First-principles data

FeLa₂BaS₅ (space group I4/mcm) by r2SCAN -> crystallographic density Dx 4.83 g/cc, ΔE vs. competing phases -1 meV/atom, cohesive energy per atom 5.35 eV per atom
Th₃Bi₂Te₅ (space group I4̄3m) by r2SCAN+rVV10 -> crystallographic density Dx 8.71 g/cc, ΔE vs. competing phases 309 meV/atom, cohesive energy per atom 4.54 eV per atom, total DOS at the Fermi energy 0.91 per eV per atom
Ni₆MnGe (space group Fm3̄m) by r2SCAN -> crystallographic density Dx 8.96 g/cc, ΔE vs. competing phases 26 meV/atom, cohesive energy per atom 4.58 eV per atom, total DOS at the Fermi energy 0.53 per eV per atom
IrLiAs (space group Pnma), no spin by r2SCAN -> crystallographic density Dx 9.77 g/cc, cohesive energy per atom 4.43 eV per atom, total DOS at the Fermi energy 0.374 per eV per atom
α-NaFeO2-type BiKSe₂ by r2SCAN+rVV10 -> crystallographic density Dx 5.62 g/cc, ΔE vs. competing phases -66 meV/atom, cohesive energy per atom 3.15 eV per atom
ZrFe4P2 (space group P42/mnm) by r2SCAN -> crystallographic density Dx 6.96 g/cc, ΔE vs. competing phases -23 meV/atom, cohesive energy per atom 5.06 eV per atom, total DOS at the Fermi energy 0.54 per eV per atom
SnK₂Br₆ (space group P2₁) by r2SCAN+rVV10 -> crystallographic density Dx 3.76 g/cc, ΔE vs. competing phases 37 meV/atom, cohesive energy per atom 2.90 eV per atom [measured: SnK2Br6 (phase not stated): density = 3.78 g/cm³]
Al₃FeZr₂ (space group P6₃/mmc) by r2SCAN -> crystallographic density Dx 5.20 g/cc, cohesive energy per atom 4.98 eV per atom, total DOS at the Fermi energy 0.59 per eV per atom
Fe₃Nb₇B₈ (space group P6/mmm) by PBE -> crystallographic density Dx 7.56 g/cc, ΔE vs. competing phases 9 meV/atom, cohesive energy per atom 6.99 eV per atom, total DOS at the Fermi energy 0.34 per eV per atom
Au₂HgS₂ (space group C2/c) by r2SCAN+rVV10 -> crystallographic density Dx 9.13 g/cc, ΔE vs. competing phases -9 meV/atom, cohesive energy per atom 3.04 eV per atom
SO₃ (space group Cc) by r2SCAN+rVV10 -> crystallographic density Dx 2.62 g/cc, ΔE vs. competing phases 18 meV/atom, cohesive energy per atom 4.05 eV per atom [measured: SO3 (gamma, Pna21): density = 2290 kg/m³ (263 K); SO3 (phase not stated): cohesive energy = 1480.8 kJ/mol, or 3.8369 eV per atom (enthalpy of atomisation at 298 K)]
ScBN₂ (space group R3̄m) by r2SCAN -> crystallographic density Dx 2.96 g/cc, ΔE vs. competing phases 226 meV/atom, cohesive energy per atom 6.50 eV per atom
Pd₆MoTi (space group P6₃/mmc) by r2SCAN -> crystallographic density Dx 10.93 g/cc, cohesive energy per atom 4.68 eV per atom, total DOS at the Fermi energy 0.415 per eV per atom
Ca2OsSi2 (space group Immm) by r2SCAN -> crystallographic density Dx 5.42 g/cc, ΔE vs. competing phases 68 meV/atom, cohesive energy per atom 4.84 eV per atom, total DOS at the Fermi energy 0.61 per eV per atom
CuCl2 (space group C2/c) by r2SCAN+rVV10 -> crystallographic density Dx 3.54 g/cc, ΔE vs. competing phases 29 meV/atom, cohesive energy per atom 3.02 eV per atom [measured: CuCl2 (C2/m): density = 3.39 g/cm³ (293 to 298 K), cohesive energy = 2.781 eV per atom (298 K)]
Mn₂NaBr₆ (space group C2/m) by PBE -> crystallographic density Dx 3.84 g/cc, ΔE vs. competing phases 7 meV/atom, cohesive energy per atom 2.81 eV per atom